[r²SCAN+U] KSr2Ni2O6 in P-1: magnetic moment = 0.1 μB/atom
[DFT (r2SCAN)] LaCoN in P42/mmc: formation energy = -0.8 eV/atom
[DFT (r2SCAN)] AgMg2(PO4)2 in I4cm: bulk modulus = 76 GPa
[B3LYP] Mg2TaN3 in C2/m: calculated band gap = 2.6 eV
[DFT (r2SCAN)] In2N in P3m1: magnetic moment = 0.0 μB/atom
[DFT (r2SCAN)] Mg3CoNiAl in F-43m: magnetic moment = 0.0 μB/atom
[PBEsol+DMFT at 600 K with no U on the anions, paramagnetic] monoclinic CuO in C2/c, double counting: following, bands: pbesol, kelvin: 600: mass enhancement by DMFT = 1.14, electronic heat capacity coefficient γ by DMFT, per formula unit = 2.3 mJ/(mol K²), paramagnet's largest lasting local moment along one axis by DMFT = 0.07 μB, largest instantaneous local moment along one axis by DMFT = 0.63 μB
[DFT (r2SCAN)] Cr6B in Cmcm: magnetic moment = 0.0 μB/atom
[r²SCAN+U] CrVO4 in Pmn21: density = 4.65 g/cm³, energy above competing phases = 44 meV/atom
[r²SCAN+U] Sc2GaTiO6 in R3: volume = 11 Å³/atom
[r²SCAN+U] TiVO3 in R3c: density = 4.69 g/cm³
[DFT (r2SCAN)] Mn2Ni3Si3 in Cmcm: volume = 12 Å³/atom